DFT results

Q: What does DFT-r2SCAN give for cubic trigermanium tetranitride (Ge₃N₄) (space group I-43d, cubic)?
A: The density is 5.77 g/cm³, the energy above competing phases is 58 meV/atom and the cohesive energy is 4.50 eV/atom.
In the lab, Ge3N4 (rhombohedral, R-3) shows a density of 5.29 g/cm³ (X-ray).

Q: What does DFT-r2SCAN give for orthorhombic Ca₃SnO₄ (space group Amm2, orthorhombic)?
A: The density is 4.26 g/cm³, the energy above competing phases is 62 meV/atom, the cohesive energy is 5.35 eV/atom and the states at Fermi level is 0.05 per eV per atom.

Task: estimate the DFT-r2SCAN result for cubic MnIrBe₂ (space group Fm-3m, cubic).
Answer: density 10.30 g/cm³, energy above competing phases -22 meV/atom, cohesive energy 5.02 eV/atom and states at Fermi level 0.21 per eV per atom

Task: estimate the r2SCAN+rVV10 result for Al (space group Im-3m).
Answer: density 2.77 g/cm³, cohesive energy 3.63 eV/atom and states at Fermi level 0.385 per eV per atom
Measurements on Al (Fm-3m) find a cohesive energy of 3.42 eV per atom. Measurements on Al (cubic, Fm-3m) find a density of 2.7 g/cm³ (293 K).

Q: What does DFT-PBEsol give for tetragonal Hf₃V₂C₂ (space group I4/mmm, tetragonal)?
A: The density is 11.00 g/cm³, the energy above competing phases is 163 meV/atom and the states at Fermi level is 0.70 per eV per atom.

Q: What does r2SCAN+rVV10 give for monoclinic Nb₂VSe₈S (space group P2₁/m, monoclinic)?
A: The density is 5.91 g/cm³, the energy above competing phases is 32 meV/atom, the cohesive energy is 4.35 eV/atom and the states at Fermi level is 0.25 per eV per atom.

Task: estimate the r2SCAN+rVV10 result for AgGeSb2 (space group I-42d).
Answer: density 6.02 g/cm³, energy above competing phases 185 meV/atom, cohesive energy 3.02 eV/atom and states at Fermi level 0.41 per eV per atom

Q: What does r2SCAN+rVV10 give for hexagonal Ti₂V₃P₅ (space group P6₃/mmc, hexagonal)?
A: The density is 4.54 g/cm³, the energy above competing phases is 44 meV/atom, the cohesive energy is 5.29 eV/atom and the states at Fermi level is 0.55 per eV per atom.

Task: estimate the r2SCAN+rVV10 result for Fr4SrCdTe4 (space group I222).
Answer: density 5.38 g/cm³ and energy above competing phases 53 meV/atom

Task: estimate the r2SCAN+U result for monoclinic CoRuO₂(BO₃) (space group P2₁/c, monoclinic).
Answer: density 5.55 g/cm³ and energy above competing phases 84 meV/atom

Task: estimate the DFT-r2SCAN result for MgS (space group P-43m).
Answer: density 1.81 g/cm³, energy above competing phases 239 meV/atom and cohesive energy 3.77 eV/atom
In experiments on MgS (Fm-3m), the density is 2.68 g/cm³ (pycnometry) and the cohesive energy is 4 eV per atom (from formation heats).

Q: What does DFT-r2SCAN give for orthorhombic FeAl₂Ge (space group Cmcm, orthorhombic)?
A: The density is 5.46 g/cm³, the energy above competing phases is 116 meV/atom, the cohesive energy is 4.00 eV/atom and the states at Fermi level is 0.35 per eV per atom.